* hydroxylated anatase TiO<sub>2</sub> (001) surface, terminal OH density 4.7 nm⁻², following replacement of 1.6 OH nm⁻² by Br, reaction OH(surface) + HBr(g) → Br(surface) + H2O(g), 1.28 nm^2 surface supercell: HSE06//r2SCAN+rVV10 (remark: not checked against measurements; a rebuilt layer, which a real surface needn't reach) mean differential reaction energy over the range from zero to this coverage -0.02 eV, mean energy of reaction for raising the coverage from 0.8 per nm² to this value 0.04 eV
* initially bare Cu(110), after adsorbing 2.8 Cl per nm², reaction HCl(g) → Cl(surface) + 1/2 H2(g), 0.72 nm² cell: rev-vdW-DF2//r2SCAN+rVV10 (remark: r2SCAN+rVV10 missed its lab check) mean differential reaction energy over the range from zero to this coverage -1.34 eV
* HF-exposed a-HfO<sub>2</sub> (initially 6.7 OH/nm²), HF uptake 6.7 nm⁻², reaction HF(g) → HF(surface, split or whole), 1.20 nm^2 surface supercell: RPBE//r2SCAN+rVV10 (remark: not checked against measurements; a rebuilt layer, which a real surface needn't reach; one patch of a glass that a learned potential made) mean differential reaction energy over the range from zero to this coverage -0.87 eV, mean energy of reaction for raising the coverage from 5.0 per nm² to this value -0.84 eV
* clean NiAl(110) surface after uptake of 13.0 F atoms/nm², reaction 1/2 F2(g) → F(surface), 0.92 nm^2 surface supercell: rev-vdW-DF2//r2SCAN+rVV10 (remark: r2SCAN+rVV10 missed its lab check; a rebuilt layer, which a real surface needn't reach) mean differential reaction energy over the range from zero to this coverage -4.27 eV, mean energy of reaction for raising the coverage from 8.7 per nm² to this value -4.45 eV